DFT results

The (11-20) surface of As2 Ga1 In1 (P3m1) (8.4 Å film) was studied in PBE+D3(BJ) (remark: doubtful: it includes the strain energy of another functional's geometry), where its surface energy γ equals 0.58 J/m2.
The (110) surface of Ba1 Pt2 Sb6 Sr1 (Amm2) (10.6 Å film) was studied in DFT-PBE, where its surface energy γ equals 0.25 J/m2.
Within PET-OMat-S (machine-learned potential), the (110) surface of boron nitride (BN) (F-43m) (5.1 Å film) is found to have a surface energy γ of 2.74 J/m2.
The (110) surface of Ge1 La1 Pt1 (I41md) (4.6 Å film) was studied in r2SCAN+rVV10 (remark: doubtful: it includes the strain energy of another functional's geometry), where its surface energy γ equals 1.24 J/m2.
Within DFT (LDA), the (010) surface of C54 TiSi2 (Fddd) (8.1 Å film) is found to have a surface energy γ of 2.26 J/m2.
The (110) surface of bcc molybdenum (6.7 Å film) was studied in WC (remark: doubtful: it includes the strain energy of another functional's geometry), where its surface energy γ equals 3.21 J/m2. Measurements on Mo (Im-3m) find a mean surface energy of 2.6 J/m².
Within MACE-MPA-0 (machine-learned potential), the (111) surface of Na2O (Fm-3m) (9.6 Å film) is found to have a surface energy γ of 0.30 J/m2.
The (110) surface of tetrataenite (NiFe) (7.0 Å film) was studied in DFT-PBEsol, where its surface energy γ equals 2.76 J/m2.
Within SevenNet-0+D3(BJ) (machine-learned potential), the (11-20) surface of As1 Ga1 In1 P1 (P3m1) (4.1 Å film) is found to have a surface energy γ of 0.61 J/m2.
Within DFT-PBEsol, the (100) surface of ZrOSe (P4/nmm) (5.5 Å film) is found to have a surface energy γ of 1.13 J/m2.
Within DFT-PBE, the (10-10) surface of In5 Mg1 (P-62m) (5.0 Å film) is found to have a surface energy γ of 0.43 J/m2.
The (11-20) surface of Cd1 Mg1 S4 Zn2 (P3m1) (5.9 Å film) was studied in DFT-PBEsol, where its surface energy γ equals 0.50 J/m2.
Within AM05, the (100) surface of Ge2 Hf1 Pt1 (Pmn21) (7.6 Å film) (remark: doubtful: it includes the strain energy of another functional's geometry) is found to have a surface energy γ of 1.59 J/m2.
The (11-20) surface of rhombohedral perovskite lanthanum aluminum oxide (8.0 Å film) was studied in DFT-PBEsol, where its surface energy γ equals 1.41 J/m2.
The (010) surface of Ge2 Se1 Te1 (Cm) (8.1 Å film) was studied in DFT-PBEsol, where its surface energy γ equals 0.33 J/m2.
Within DFT-PBEsol, the (11-20) surface of C2 Si1 Ti1 (P3m1) (8.1 Å film) is found to have a surface energy γ of 2.08 J/m2.
The (100) surface of Pd1 Pt1 Si2 (Pmn21) (7.1 Å film) was studied in DFT-PBE, where its surface energy γ equals 1.38 J/m2.
The (001) surface of alpha-lead difluoride (3.9 Å film) was studied in CHGNet 0.3.0 (machine-learned potential), where its surface energy γ equals 0.14 J/m2.
Within DFT-PBE, the (100) surface of MoP2 (C2/m) (11.2 Å film) is found to have a surface energy γ of 1.46 J/m2.
The (100) surface of PtPdGeSi (Pmn21) (5.4 Å film) was studied in DFT-PBEsol, where its surface energy γ equals 1.51 J/m2.
The (11-20) surface of β-potassium bismuth disulfide (12.3 Å film) was studied in DFT-PBEsol, where its surface energy γ equals 0.40 J/m2.
The (11-20) surface of CuPt-ordered GaAlAs2 (R3m) (4.0 Å film) was studied in DFT-r2SCAN, where its surface energy γ equals 0.63 J/m2.
The (11-20) surface of As1 B2 Sb1 (R3m) (3.6 Å film) was studied in MACE-MPA-0 (machine-learned potential), where its surface energy γ equals 0.66 J/m2.
The (010) surface of alpha-stannous sulfide (Pnma) (6.0 Å film) was studied in optB86b-vdW (remark: doubtful: it includes the strain energy of another functional's geometry), where its surface energy γ equals 0.60 J/m2.
Within DFT-PBE, the (10-10) surface of 1T-platinum ditelluride (14.0 Å film) is found to have a surface energy γ of 0.52 J/m2.
The (11-20) surface of Bi1 Na1 Se2 (R3m) (4.9 Å film) was studied in DFT-PBEsol, where its surface energy γ equals 0.22 J/m2.
The (10-11) surface of corundum-type indium sulphide (11.0 Å film) was studied in DFT-PBE, where its surface energy γ equals 0.30 J/m2.
The (11-20) surface of As3 In5 N2 (R3m) (7.9 Å film) was studied in DFT-PBEsol, where its surface energy γ equals 0.34 J/m2.
Within PET-OMat-S (machine-learned potential), the (11-20) surface of CaGeSi (R3m) (3.9 Å film) is found to have a surface energy γ of 0.77 J/m2.
The (10-10) surface of Hf2TiN3 (P-3m1) (10.9 Å film) was studied in PET-MAD-S 1.6 (machine-learned potential), where its surface energy γ equals 2.81 J/m2.
The (010) surface of As1 Nb2 P1 (Imm2) (5.1 Å film) was studied in DFT-PBEsol (remark: doubtful: it includes the strain energy of another functional's geometry), where its surface energy γ equals 2.77 J/m2.
The (10-10) surface of TaCu (R-3m) (4.0 Å film) was studied in PET-OMAD-S (machine-learned potential), where its surface energy γ equals 2.15 J/m2.